{"formula": "ISbW", "sg": "P-6m2", "case": "at 1.5 GPa", "xc": "DFT (r2SCAN)", "calculated bandgap energy [eV]": 0.00}
{"formula": "ZrTi3O8", "sg": "Immm", "case": "-1% biaxial strain in the (001) plane", "xc": "DFT (PBE)", "calculated bandgap energy [eV]": 1.97}
{"formula": "ordered AlAs0.5Sb0.5", "sg": "R3m", "case": "-1.6% biaxial strain in the (0001) plane", "xc": "HSE06@PBE", "calculated bandgap energy [eV]": 1.05}
{"formula": "As2Hf2S", "sg": "P-3m1", "xc": "HSE06@PBE", "calculated bandgap energy [eV]": 0.72}
{"formula": "AlAs2Ga2Sb", "sg": "I-4m2", "xc": "DFT (PBE)", "calculated bandgap energy [eV]": 0.33}
{"formula": "B2Ir3Nd", "sg": "P6/mmm", "xc": "DFT (r2SCAN)", "calculated bandgap energy [eV]": 0.00}
{"formula": "MgCdS2O8", "sg": "Amm2", "xc": "PBE0@PBE", "calculated bandgap energy [eV]": 6.52}
{"formula": "CdPbS2", "sg": "P-4m2", "case": "on the lattice of CdHgS2", "xc": "BLYP", "calculated bandgap energy [eV]": 1.11}
{"formula": "InNaSe2", "sg": "R-3m", "case": "+2.4% uniaxial strain along [1-100], other dimensions held", "xc": "HSE06@PBE", "calculated bandgap energy [eV]": 1.74}
{"formula": "w-BN", "sg": "P63mc", "case": "+0.5% biaxial strain in the (10-10) plane", "lab value": "unstrained BN (hexagonal, P63/mmc): band gap 5.97 eV (single crystal)", "xc": "HSE06+D3(BJ)", "calculated bandgap energy [eV]": 6.51}
{"formula": "TaNbSe2S2I4", "case": "sheet, +0.75% uniaxial strain in its plane, at right angles to a shortest lattice vector", "xc": "HSE06@PBE", "calculated bandgap energy [eV]": 2.16}
{"formula": "ZrPtS4", "sg": "C2/m", "case": "+1.6% uniaxial strain along [001], other dimensions held", "xc": "optB88-vdW", "calculated bandgap energy [eV]": 0.36}
{"formula": "La2O6ScTi", "sg": "P4/mmm", "case": "at 4 GPa", "xc": "RPBE", "calculated bandgap energy [eV]": 0.00}
{"formula": "zinc-blende silver chloride", "lab value": "AgCl (Fm-3m): band gap 3.25 eV (indirect)", "xc": "AM05", "calculated bandgap energy [eV]": 1.19}
{"formula": "BiNaY", "sg": "I4/mmm", "case": "-4.5% biaxial strain in the (001) plane", "xc": "DFT (PBE)", "calculated bandgap energy [eV]": 0.00}
{"formula": "In2PAs", "sg": "P-4m2", "xc": "DFT (PBEsol)", "remark": "doubtful: so small a gap may close between the k-points", "calculated bandgap energy [eV]": 0.09}
{"formula": "AlB2N3", "sg": "Cmc2_1", "case": "at 16 GPa", "xc": "HSE06@PBE", "calculated bandgap energy [eV]": 5.75}
{"formula": "GaAl2NAs2", "sg": "P3m1", "xc": "hybrid DFT (HSE06)", "calculated bandgap energy [eV]": 0.00}
{"formula": "RuAgCuIn", "sg": "Pmmm", "xc": "DFT (PBEsol)", "calculated bandgap energy [eV]": 0.00}
{"formula": "hcp Zn", "sg": "P63/mmc", "case": "at 2 GPa", "lab value": "Zn (P63/mmc) at ambient pressure: band gap 0 eV (a metal, no gap)", "xc": "PBE+D3(BJ)", "calculated bandgap energy [eV]": 0.00}
{"formula": "GaLa2O6Ti", "sg": "P4/mmm", "case": "at 10 GPa", "xc": "hybrid DFT (HSE06)", "calculated bandgap energy [eV]": 0.00}
{"formula": "IrMn3P", "sg": "P-4m2", "xc": "DFT (PBE)", "calculated bandgap energy [eV]": 0.00}
{"formula": "GePd4Pt", "sg": "P-6m2", "xc": "DFT-LDA", "calculated bandgap energy [eV]": 0.00}
{"formula": "Al7Ge2Si7", "sg": "P3m1", "case": "on the lattice of Sn7Ge2Si7", "xc": "DFT (PBEsol)", "calculated bandgap energy [eV]": 0.00}
{"formula": "orthorhombic sodium tantalate", "sg": "Pnma", "case": "at 2 GPa", "lab value": "NaTaO3 (orthorhombic, Pnma) at ambient pressure: band gap 4.1 eV (direct)", "xc": "HSE06@PBE", "calculated bandgap energy [eV]": 4.59}
{"formula": "CaTiO3 (calcium titanate)", "sg": "Pm-3m", "case": "on the lattice of SrTiO3", "lab value": "CaTiO3 (Pnma): band gap 3.4 eV (n-type)", "xc": "hybrid DFT (HSE06)", "calculated bandgap energy [eV]": 3.25}
{"formula": "ordered Ga0.125Al0.875P", "sg": "Pm", "case": "+1% uniaxial strain along [010]", "xc": "hybrid DFT (HSE06)", "calculated bandgap energy [eV]": 2.45}
{"formula": "ordered Sn0.2Ge0.8S0.2Te0.8", "sg": "R3m", "case": "-0.75% biaxial strain in the (11-20) plane", "xc": "DFT (PBE)", "calculated bandgap energy [eV]": 0.48}
{"formula": "RbOH", "sg": "P21/m", "xc": "PBE0@PBE", "calculated bandgap energy [eV]": 5.71}
{"formula": "AsB2N", "sg": "Pmm2", "xc": "GFN1-xTB (tight binding)", "remark": "doubtful: it relaxed to a cell whose proportions differ from the given one's by over 8%", "calculated bandgap energy [eV]": 0.00}
{"formula": "GeSi2", "sg": "C2/m", "case": "+2.4% uniaxial strain along [100]", "xc": "TPSS", "calculated bandgap energy [eV]": 0.45}
{"formula": "ordered CdIn0.5Ga0.5AlO4", "sg": "Pm", "xc": "DFT (r2SCAN)", "calculated bandgap energy [eV]": 1.38}